Relaxed structures from a DFT study of the ligand transfer O* + SO2Cl2 → O-SO2Cl* + Cl*, which hands Cl to a top W atom (originally bonded to 5 O) on bare monoclinic WO3(001)

They can include metastable forms and reference structures, such as a clean host or a free molecule. Learned potentials proposed many of the starting structures, and made any amorphous part.

A slab (Cl2O98SW32), relaxed in r2SCAN+rVV10 with the first 64 atoms held:
133
Lattice="10.4162 0 0 -0.0416 10.4161 0 0 0 32.5" pbc="T T F"
O 4.424 1.112 6
O 9.318 1.441 6.007
O 9.612 6.32 6
O 4.089 6.649 6.007
W 4.149 1.048 7.661
W 9.277 1.123 7.662
O 8.126 4.812 7.746
O 2.88 4.854 7.699
W 4.048 6.331 7.662
W 9.336 6.256 7.661
O 2.897 10.02 7.746
O 8.067 10.062 7.699
O 2.665 2.281 7.782
O 5.561 5.127 7.781
O 7.852 7.489 7.782
O 0.332 10.335 7.781
O 7.856 2.3 8.171
O 0.109 2.528 8.24
O 5.28 2.561 8.194
O 0.368 5.108 8.168
O 2.628 7.508 8.171
O 5.297 7.737 8.24
O 0.051 7.769 8.194
O 5.555 10.316 8.168
W 1.564 3.659 8.407
W 6.673 3.763 8.408
W 6.751 8.867 8.407
W 1.444 8.971 8.408
O 9.296 0.739 9.964
O 3.805 1.02 9.976
O 4.067 5.947 9.964
O 8.992 6.228 9.976
O 1.916 3.687 10.095
O 6.723 4.072 10.104
O 7.103 8.895 10.095
O 1.494 9.28 10.104
W 4.215 0.994 11.665
W 9.344 1.102 11.664
O 0.459 2.131 11.727
O 5.624 2.179 11.666
O 8.207 2.538 11.728
O 0.05 4.708 11.725
W 9.402 6.202 11.665
W 4.115 6.31 11.664
O 5.646 7.339 11.727
O 0.395 7.387 11.666
O 2.979 7.746 11.728
O 5.237 9.916 11.725
O 3.039 2.491 12.233
O 5.211 4.751 12.222
O 2.626 5.152 12.223
O 8.226 7.699 12.233
O -0.018 9.959 12.222
O 7.813 10.36 12.223
W 1.601 3.622 12.293
W 6.707 3.693 12.293
O 7.883 5.107 12.284
W 6.788 8.83 12.293
W 1.478 8.902 12.293
O 2.654 10.315 12.284
O 4.554 1.029 13.857
O 9.432 1.367 13.868
O 9.741 6.237 13.857
O 4.203 6.575 13.868
O 6.749 3.245 13.97
O 1.186 3.587 13.996
O 1.512 8.459 13.97
O 6.369 8.79 13.98
W 4.15 0.992 15.546
O 2.692 2.108 15.547
O 3.095 4.686 15.506
W 4.238 6.119 15.548
O 8.243 9.905 15.49
W 9.44 0.888 15.555
O 8.338 4.671 15.64
O 5.761 5.099 15.591
W 9.328 6.22 15.579
O 7.892 7.332 15.608
O 3.104 9.866 15.588
O 0.51 10.298 15.633
O 7.962 2.079 16.105
O 5.275 2.504 16.06
W 6.818 3.514 16.149
W 1.529 3.609 16.057
O 0.534 5.114 16.079
O 2.732 7.263 16.088
O 0.075 7.713 16.1
O 5.674 10.348 16.096
O 0.141 2.456 16.187
O 5.308 7.657 16.19
W 1.615 8.718 16.165
W 6.704 8.835 16.159
O 9.379 0.511 17.709
O 3.822 0.971 17.705
O 4.228 5.744 17.725
O 9.155 6.167 17.749
O 2.081 3.597 17.798
O 6.773 3.863 17.841
O 7.143 8.87 17.832
O 1.731 9.083 17.853
O 0.588 2.004 19.261
W 9.548 0.866 19.411
W 4.15 0.973 19.408
O 0.159 4.609 19.398
W 4.369 6.083 19.422
O 8.346 2.371 19.497
W 9.357 6.268 19.526
O 5.752 7.245 19.535
O 0.524 7.285 19.474
O 5.653 2.045 19.635
O 5.309 9.904 19.61
W 1.611 3.621 19.672
O 3.169 7.49 19.789
O 7.953 5.011 19.89
O 8.3 7.69 19.895
O 0.157 9.858 19.932
O 3.095 2.347 20.009
O 2.755 4.981 20.008
W 6.937 3.467 20.097
O 5.327 4.674 20.106
W 6.788 8.883 20.127
O 2.838 10.17 20.109
O 7.971 10.303 20.099
W 1.676 8.658 20.154
O 9.81 1.497 21.596
O 1.081 3.26 21.572
O 7.044 3.203 21.761
O 1.548 8.398 21.81
O 6.506 8.704 21.781
Cl 9.832 5.975 21.852
S 0.555 2.032 22.3
O 1.592 1.129 22.643
Cl 10.221 2.86 23.943
